DFT results

With PBEsol ΔSCF on r²SCAN+rVV10 geometries, we obtain for a C atom (in C6H18HfN3; bonded to 3 H and N; one of 6 alike) of the adsorbed product of the step Hf(NMe2)4 → Hf(NMe2)3* + NMe2* on bare InAs (110) substrate (coverage 0.64 per nm²) (remark: its lab check passed, but had no case like this; the product may have lower forms) a C 1s binding energy (referenced to the vacuum level of the adsorbate-free surface, calibrated to one measured line) of 290.32 eV.

With PBEsol on HSE06 geometries, we obtain for silicon substituting for zirconium complexed with titanium substituting for zirconium in monoclinic ZrO2 [P21/c] (charge -1, spin 1/2, about C1 symmetry, nucleus: Zr with 7 O at 2.06 to 2.29 Å, 3.34 Å from the atom with the most spin) (remark: hardly checked against measurements for such a metal; the isotropic part lacks core polarization) an axial hyperfine parameter b of ⁹¹Zr (defined by A∥ = a + 2b) of 0.56 MHz.

With ωB97X-D3(BJ), we obtain for the vapor-phase conversion of MoO2I2 and BCl3 into MoO2ClI and BCl2I by exchange of ligands a length of the newly formed Mo–Cl bond in the first product of 2.24 Å, a Mayer's bond order for the new molybdenum-chlorine bond in the first-listed product of 1.00, a q_Hirshfeld(Mo) in product 1 of 0.82 e, a distance between the newly bonded B and I atoms in the second product of 2.11 Å, a B–I Mayer bond order in the second product (new bond) of 1.32 and a Hirshfeld charge on B in the second product of 0.11 e.

With PBEsol on r²SCAN geometries, we obtain for bismuth diffusion by exchange with a vacancy in Ta [Im-3m] (on Ta's site, paired with a vacancy of Ta) (remark: not checked against measurements) an activation energy for migration in three dimensions of 1.12 eV, a highest saddle-point energy for solute jumps, relative to the most stable solute–vacancy pair of 0.42 eV and a solute–vacancy binding energy (positive = attractive) of 0.69 eV.